Calculated properties

La2Cu2O5 [No. 55] ((001) plane strained biaxially by +2.4%) was studied in HSE, where its density of states within about 0.4 eV of the Fermi energy equals 0.183 states/eV per atom, its energy difference ΔE with respect to the unstrained lattice equals 9.691 meV per atom and its mean biaxial stress (tension positive) equals 4.870 GPa.
Within PBEsol+D3, C2H4P4 [No. 9] (remark: doubtful: it includes the strain energy of another functional's geometry) is found to have a formation energy per atom of 0.16 eV/atom.
Within OFR2, Hg2BeTe3 [No. 139] (remark: doubtful: it includes the strain energy of another functional's geometry) is found to have a formation energy per atom of 0.05 eV/atom.
Within HSE, Ca3AlN3 [No. 63] (same cell size and shape as Ca3MnN3) is found to have a calculated lowest direct band-gap energy E_dir of 1.444 eV.
2H-MoS2 [No. 194] (under 2 GPa pressure) was studied in mBEEF (remark: doubtful: it includes the strain energy of another functional's geometry), where its enthalpy difference with respect to the octahedral 1T structure equals -316.6 meV per atom.
MoFe2Ni5 [No. 139] was studied in PET-OMat-S (machine-learned potential), where its bulk modulus B0 equals 187 GPa.
Within GGA-PBEsol, MoMnNi2 [No. 139] is found to have a density of states within about 0.2 eV of the Fermi energy of 0.838 states/eV per atom, a ⟨vF⟩ of 3.016 10⁵ m/s, a spin polarization P close to the Fermi level of -19.14 %, a VRH shear modulus G of 106.3 GPa, an E_VRH of 277.4 GPa and a C11 of 298.4 GPa.
Within GGA-PBEsol, TiRuPt2Si5 [No. 156] (under uniaxial strain of +0.75% in the [0001] direction) is found to have a volume per atom of 15.9 Å^3/atom.